Pd5PtGeSi2 [Amm2, No. 38], Cu on the Pd site (site 3 of 3), substituted fraction x = 1/20 by r²SCAN → density of electronic states g(E) within roughly 0.4 eV on either side of the Fermi level 0.177 states/eV per atom
Co2Hf [Fd-3m, No. 227] by r²SCAN → density of electronic states g(E) within roughly 0.4 eV on either side of the Fermi level 1.251 states/eV per atom
AlInZr6 [P4/mmm, No. 123], Pb on the In site, substituted fraction x = 1/4 by BEEF-vdW → density of electronic states g(E) within roughly 0.4 eV on either side of the Fermi level 0.989 states/eV per atom
MgGa6Al [P4/mmm] by r²SCAN+SOC → density of electronic states g(E) within roughly 0.4 eV on either side of the Fermi level 0.347 states/eV per atom
Nb5Ba2O9 [P4/mmm, No. 123], Na on the Ba site, substituted fraction x = 1/4 by HSE06 → density of electronic states g(E) within roughly 0.4 eV on either side of the Fermi level 0.112 states/eV per atom
Sc2SbO2 [I4/mmm, No. 139], Ge on the Sb site, substituted fraction x = 1/5 by r²SCAN → density of electronic states g(E) within roughly 0.4 eV on either side of the Fermi level 0.162 states/eV per atom
SnTi2TaS8 [C2/m, No. 12] by rev-vdW-DF2 → density of electronic states g(E) within roughly 0.4 eV on either side of the Fermi level 0.356 states/eV per atom
Al3Ga3Zn2 [C2/m, No. 12] by vdW-DF2 → density of electronic states g(E) within roughly 0.4 eV on either side of the Fermi level 0.343 states/eV per atom
Mo2Nb3HfN6 [P3m1, No. 156], W on the Mo site (site 2 of 2), substituted fraction x = 1/8 by GGA-PBEsol → density of electronic states g(E) within roughly 0.4 eV on either side of the Fermi level 0.394 states/eV per atom
Fe3Pt2Ni3 [P4mm] by r²SCAN+rVV10 → density of electronic states g(E) within roughly 0.4 eV on either side of the Fermi level 0.698 states/eV per atom, electron spin polarization in an energy window around EF -60.76 %, maximum local spin moment 3.263 μB
Sc5Pd2Au [I4/mcm], Hf substituting for Sc (12-fold site), 1 in 20 by r²SCAN+SOC → density of electronic states g(E) within roughly 0.4 eV on either side of the Fermi level 1.026 states/eV per atom
scandium monotelluride [P63/mmc, No. 194] by optB88-vdW → density of electronic states g(E) within roughly 0.4 eV on either side of the Fermi level 0.708 states/eV per atom